First-principles data

| compound | space group | case | observed | method | remark | result |
|---|---|---|---|---|---|---|
| ordered Ta0.5Nb0.5Al3 | Cmmm | - | - | LDA | - | density of states within about 0.2 eV of the Fermi level 0.137 states/eV per atom |
| rock-salt BiGd | - | under biaxial strain of +0.8% in the (111) plane | - | LDA | doubtful | density of states within about 0.2 eV of the Fermi level 0.158 states/eV per atom; spin polarisation near the Fermi level 14.95 % |
| NiPt2PdSi4 | Pm | - | - | PBEsol+SOC | - | density of states within about 0.2 eV of the Fermi level 0.286 states/eV per atom |
| RhW | P-6m2 | - | - | SCAN | - | density of states within about 0.2 eV of the Fermi level 0.779 states/eV per atom; mean Fermi velocity 5.273 10⁵ m/s |
| ordered Sn1.5Si0.5C | P3m1 | at the lattice parameters of Ge3SiC2 | - | TPSS | doubtful | density of states within about 0.2 eV of the Fermi level 0.258 states/eV per atom |
| MoTiSe4 | - | freestanding sheet | - | LDA | - | density of states within about 0.2 eV of the Fermi level 0.578 states/eV per atom |
| Ni3Cr | R-3m | under biaxial strain of -1.2% in the (0001) plane | - | PBEsol | - | density of states within about 0.2 eV of the Fermi level 1.508 states/eV per atom; mean Fermi velocity 2.452 10⁵ m/s; spin polarisation near the Fermi level -25.98 %; largest spin moment on one atom 0.376 μB |
| D022 Al3Nb | I4/mmm | - | - | LAK | - | density of states within about 0.2 eV of the Fermi level 0.109 states/eV per atom |
| Cu3Ni | Pmm2 | - | - | rSCAN | - | density of states within about 0.2 eV of the Fermi level 0.506 states/eV per atom |
| Co2NiGe6 | P-3m1 | at 12 GPa | - | PBEsol | - | density of states within about 0.2 eV of the Fermi level 0.250 states/eV per atom |
| fluorite-type CoSi2 | - | - | Young's modulus 160 GPa, C11 225 GPa (single crystal, 298 K, ultrasonic), C12 138 GPa (single crystal, 298 K, ultrasonic) | PBEsol | - | density of states within about 0.2 eV of the Fermi level 0.343 states/eV per atom; mean Fermi velocity 7.486 10⁵ m/s; shear modulus (Hill average) 71.27 GPa; Young's modulus (Hill average) 190.5 GPa; elastic constant C11 259.6 GPa; elastic constant C12 161.6 GPa |
| MoZrCN | P3m1 | +4.5% [0001]/[11-20] shear strain | - | LDA | - | density of states within about 0.2 eV of the Fermi level 0.697 states/eV per atom; mean Fermi velocity 3.210 10⁵ m/s |
| Li2H | P-3m1 | - | - | PBEsol | - | density of states within about 0.2 eV of the Fermi level 0.179 states/eV per atom; mean Fermi velocity 6.939 10⁵ m/s |
| Ti | Im-3m | - | - | PBEsol | - | density of states within about 0.2 eV of the Fermi level 2.144 states/eV per atom; mean Fermi velocity 3.125 10⁵ m/s; energy relative to the hcp structure 104.2 meV/atom |
| ZrTiV2N4 | P2/m | -2.4% biaxial strain in the (001) plane | - | r²SCAN | doubtful | density of states within about 0.2 eV of the Fermi level 0.497 states/eV per atom; energy relative to the unstrained cell 19.47 meV/atom; mean in-plane stress, positive in tension -13.46 GPa |
| TiGe2 | I4/mmm | - | - | PBE | - | density of states within about 0.2 eV of the Fermi level 0.925 states/eV per atom; mean Fermi velocity 4.216 10⁵ m/s; energy relative to the Fddd structure 164.7 meV/atom |
| β′-ZnAg | Pm-3m | - | - | PBEsol | - | density of states within about 0.2 eV of the Fermi level 0.243 states/eV per atom; mean Fermi velocity 14.66 10⁵ m/s |
| Sn2Au | Fm-3m | at the lattice parameters of AuGa2 | - | PW91+SOC | - | density of states within about 0.2 eV of the Fermi level 0.465 states/eV per atom |
| TiSSe | - | sheet | - | PBEsol | - | density of states within about 0.2 eV of the Fermi level 0.254 states/eV per atom; mean in-plane Young's modulus of the sheet 65.95 N/m |
| delta′-NbN | - | +2% axial strain along [0001] at fixed cross-section | - | LDA | - | density of states within about 0.2 eV of the Fermi level 0.194 states/eV per atom; mean Fermi velocity 4.547 10⁵ m/s; energy relative to the unstrained cell 8.342 meV/atom; uniaxial stress, positive in tension 13.26 GPa |
| TaVSe2 | R-3m | - | - | LDA | doubtful | density of states within about 0.2 eV of the Fermi level 1.115 states/eV per atom; mean Fermi velocity 3.300 10⁵ m/s |
| NiPtCoFe | Pmmm | under biaxial strain of -0.8% in the (001) plane | - | SCAN | - | density of states within about 0.2 eV of the Fermi level 0.439 states/eV per atom; mean Fermi velocity 4.948 10⁵ m/s; spin polarisation near the Fermi level -28.07 %; largest spin moment on one atom 3.201 μB |
| YRe2SiC | Cmcm | -1.5% uniaxial strain along [100] | - | revPBE | - | density of states within about 0.2 eV of the Fermi level 0.460 states/eV per atom |
| ordered TiSi0.5Ge0.5 | Pmma | - | - | r²SCAN | - | density of states within about 0.2 eV of the Fermi level 0.373 states/eV per atom |